Formula & System & Method & Remark & Result \\
\hline
SiO* → O* + Si* on Ir(111) & - & harmonic transition-state theory on RPBE//rev-vdW-DF2 & - & log10(k$_{f}$/s⁻¹) at 200 °C -5.1; log10(k$_{f}$/s⁻¹) at 300 °C -2.0; log10(k$_{f}$/s⁻¹) at 400 °C 0.1; log10 of the reverse rate coefficient in s⁻¹ per surface site at 300 °C, for unit coverages of the reacting species 6.2; log10 of the fraction of gas-phase collisions with the surface that lead to reaction at 300 °C 0.0 \\
cyclo[C(CC)CCH(O)CHCHCH]* + O* → cyclo[C(CC)CCH(O)CCHCH]* + OH* on Mo(111) & - & harmonic transition-state theory on RPBE//rev-vdW-DF2 & - & log10 of the forward rate coefficient in s⁻¹ per surface site at 200 °C, for unit coverages of the reactants -4.5; log10 of the forward rate coefficient in s⁻¹ per surface site at 300 °C, for unit coverages of the reactants -1.5; log10 of the forward rate coefficient in s⁻¹ per surface site at 400 °C, for unit coverages of the reactants 0.7; log10 of the reverse rate coefficient in s⁻¹ per surface site at 300 °C, for unit coverages of the reacting species 5.6 \\
bond-breaking step CO$_{2}$* → CO* + O* on oxygen-precovered ruthenium (10-15), 8.9 O nm⁻² & slab cell with a surface area of 1.35 nm² & harmonic transition-state theory on optB88-vdW//rev-vdW-DF2 & the same calculation in rev-vdW-DF2 missed its lab check on clean surfaces' barriers; the barrier may be too high, as the path starts above the reactants' lowest state; the layer rearranges into a higher form than its reference, and a lower one may exist; the search may have missed a lower arrangement of the layer & log10(k$_{f}$/s⁻¹) at 200 °C 1.1; log10(k$_{f}$/s⁻¹) at 300 °C 3.0; log10(k$_{f}$/s⁻¹) at 400 °C 4.2; log10 of the reactive sticking coefficient at 300 °C, neglecting site blocking by the layer -8.2 \\
RhCl(PF3)2* + BH2* → Rh(PF3)2* + BH2Cl* on Rh(211) & - & harmonic transition-state theory on r²SCAN+rVV10//rev-vdW-DF2 & the same calculation in rev-vdW-DF2 missed its lab check on barriers; a bond is so stretched that an adsorbate may be little more than its pieces; the barrier may be far too high, as the path may not begin at the reactant's lowest pose; the path may not begin at the reactant's pose; only an estimate, as no saddle converged; the slab's lower magnetic state isn't used; further bonds break past the saddle & log10 of the forward rate coefficient in s⁻¹ per surface site at 200 °C, for unit coverages of the reactants 2.9; log10 of the forward rate coefficient in s⁻¹ per surface site at 300 °C, for unit coverages of the reactants 4.5; log10 of the forward rate coefficient in s⁻¹ per surface site at 400 °C, for unit coverages of the reactants 5.6 \\